{"formula": "CH3C(CH2)NH* → CH3C(CH2)N* + H* on the Si-terminated NiSi2(111) surface", "xc": "rev-vdW-DF2", "remark": "this method missed its lab check", "forward activation barrier from the adsorbed reactant [eV]": 1.26}